Calculated properties

barium copper phosphide (BaCuP) [No. 194]
functional: vdW-DF
volume per atom: 25.2 Å^3/atom

YCuOS [Pmm2], +0.8% biaxial strain in the (001) plane
functional: revPBE
remark: doubtful: the gap is so narrow that the bands may be crossed or inverted
calculated minimum direct band gap: 0.449 eV

cubic BaTiO3 [Pm-3m]
functional: GW (G0W0@PBE)
calculated band gap: 3.10 eV
lab value: band gap = 3.41 eV (thermal gap from high-temperature equilibrium conductivity (above 600 C), conductivity minimum vs PO2)

Pt-Ag-Cu compound PtAgCu4 [No. 8]
functional: SCAN
remark: doubtful: it includes the strain energy of another functional's geometry
heat of formation: -0.01 eV per atom

BC2N [No. 25], -1.5% isotropic strain within the (100) plane
functional: PBE
longest C–neighbour distance in the first coordination sphere: 1.568 Å
lattice strain Δd/d_0 of the (100) planes: 0.272 %

tantalum copper sulfide (TaCuS2) [No. 186], +1.5% isotropic strain within the (0001) plane
functional: r2SCAN
calculated band gap: 0.00 eV

SnAsGe2 [No. 25], under 2 GPa
functional: LDA
volume per atom: 19.9 Å^3/atom

rock-salt rubidium iodide
functional: r2SCAN
average high-frequency dielectric constant: 2.641
long-wavelength refractive index n_∞ averaged over polarisation directions: 1.625
linear birefringence (e-ray index minus o-ray index): 0.000
lab value: electronic permittivity = 2.61 (298 K), refractive index = 1.65 (rocksalt, single crystal)

WMoS3Se [No. 156], +0.5% isotropic strain within the (0001) plane
functional: HSE06@PBE
calculated band gap: 1.20 eV

lithium silver zinc germanide (Li4Ag2ZnGe) [No. 160]
functional: PW91
density of electronic states g(E) within roughly 0.2 eV on either side of the Fermi level: 0.254 states/eV per atom

PdTaVS6, sheet
functional: r2SCAN
density of electronic states g(E) within roughly 0.2 eV on either side of the Fermi level: 0.382 states/eV per atom
DOS spin polarization near E_F: 99.11 %
maximum site-projected spin moment: 1.575 μ_B

Cd4SSe2Te [P3m1], -0.75% biaxial strain in the (0001) plane
functional: Stillinger-Weber (force field)
strain energy per atom: 1.026 meV atom⁻¹
average in-plane stress (tensile positive): -0.778 GPa

GeZr2TiO8 [No. 25], same cell size and shape as HfZr2TiO8
functional: mBJ
remark: doubtful
direction-averaged hole mass m_h (harmonic mean): 2.232 m_e

cuprite-type silver(I) oxide
functional: PBEsol
min. optical phonon freq. at Γ (imag. as negative): 43.92 cm⁻¹

ordered GaAs0.2Sb0.8 [No. 123], same cell size and shape as In5AsSb4
functional: LDA
avg. NN distance r_NN: 2.982 Å
average distance from the Ga site to its 14 nearest neighbors: 3.395 Å

Mn2Fe2PdNi11 [Amm2]
functional: PBEsol
density of electronic states g(E) within roughly 0.4 eV on either side of the Fermi level: 0.844 states/eV per atom
DOS spin polarization near E_F: -22.02 %
maximum site-projected spin moment: 3.286 μ_B

Hf2ZrSnS8 [I-42m]
functional: optB88-vdW
direction-averaged hole mass m_h (harmonic mean): 0.633 m_e

gamma-Zn3P2O8 [No. 14], uniaxial strain ε = +1% along [010]
functional: HSE06@PBE
calculated band gap: 5.67 eV

romarchite (tin monoxide), +2.4% isotropic strain within the (001) plane
functional: PBE+D3
calculated minimum direct band gap: 1.946 eV
lab value: unstrained SnO (P4/nmm): smallest direct gap = 2.5 eV

Cu-Al compound CuAl3 [No. 166]
functional: PBEsol
density of electronic states g(E) within roughly 0.2 eV on either side of the Fermi level: 0.361 states/eV per atom

strontium calcium iron oxide (SrCaFe2O6) [No. 123], +3% isotropic strain within the (100) plane
functional: revPBE
calculated band gap: 0.00 eV

MgCdZnO3 [P3m1], +2% biaxial strain in the (11-20) plane
functional: SevenNet-0 (machine-learned potential)
volume per atom: 11.4 Å^3/atom

cesium lithium indium chloride (Cs2LiInCl6) [No. 225]
functional: optB88-vdW
calculated band gap: 2.77 eV

MgGeSb2 [Pna21]
functional: PBE
remark: doubtful: the gap is so narrow that the bands may be inverted
direction-averaged hole mass m_h (harmonic mean): 0.074 m_e